First-principles data

Al2O3 on Ge(001), Ge dangling bond (backed by three Ge) with N in place of the Ge (charge 0; 1.1 Å into the Ge from the interface; nearest its centre are N at 0.0 Å, Ge at 1.9 Å and Ge at 1.9 Å) in a stack by PBEsol on HSE06 geometries (remark: atoms' shifts narrowly missed their lab check; one small model of the interface) → initial-state ΔBE(Ge 2p) due to the defect (single atom, lower ΔBE of 2 site types 1.9 Å from defect center) 0.27 eV, defect-induced Ge 2p core-level binding energy shift (initial-state approximation, single atom at 1.9 Å from the defect centre, higher-valued of 2 groups there) 0.36 eV, defect-induced initial-state Ge 2p core-level shift for one atom 2.0 Å from the defect center 0.20 eV, defect-induced initial-state O 1s core-level shift for one atom 2.8 Å from the defect center 0.22 eV, defect-induced initial-state Ge 2p binding-energy shift averaged over 2 atoms 3.3 Å from the defect center -0.07 eV, defect-induced initial-state O 1s core-level shift for one atom 3.4 Å from the defect center -0.12 eV